{"compound": "CsKCo2O5", "space_group": "R-3m, rhombohedral", "method": "r2SCAN+U", "maximum magnetic moment on an individual atom [μB]": 2.75, "μ_0M_s [T]": 0.00, "E(lowest non-FM order) − E(FM) [meV per magnetic atom]": -460.4}
{"compound": "Li2CoAl2", "space_group": "I4/mmm", "method": "GGA-PBE", "maximum magnetic moment on an individual atom [μB]": 0.46, "μ_0M_s [T]": 0.00, "absolute value of the spin polarization at E_F [%]": 0.0, "E(lowest non-FM order) − E(FM) [meV per magnetic atom]": -1}
{"compound": "LiOsO2F2", "space_group": "P-421m, tetragonal", "method": "r²SCAN", "maximum magnetic moment on an individual atom [μB]": 0.98, "μ_0M_s [T]": 0.00, "E(lowest non-FM order) − E(FM) [meV per magnetic atom]": -150.5}
{"compound": "CsGd2Pt7", "space_group": "R-3m", "method": "r²SCAN", "maximum magnetic moment on an individual atom [μB]": 7.03, "μ_0M_s [T]": 0.65, "absolute value of the spin polarization at E_F [%]": 13, "E(lowest non-FM order) − E(FM) [meV per magnetic atom]": 0.0}